Calculated properties

compound & symmetry & system & method & result \\
\hline
BaPO3 & P21/c & +3% uniaxial strain along [100], other dimensions held & DFT-PBEsol & hole mass (harmonic mean over directions) 3.161 m_e; energy relative to the unstrained cell 2.675 meV/atom; uniaxial stress, positive in tension 1.774 GPa \\
Ge3SiC2 & P3m1 & at 0.5 GPa & GFN1-xTB (tight binding) & volume 16.2 Å³ per atom \\
L12 Fe3Pd & Pm-3m, No. 221 & - & DFT-PBE & lowest optical phonon at the zone centre (negative if imaginary) 160.7 cm⁻¹ \\
corundum-type Mg4Ta2O9 & P-3c1 & - & MACE-MPA-0 (machine-learned potential) & formation energy -2.99 eV per atom \\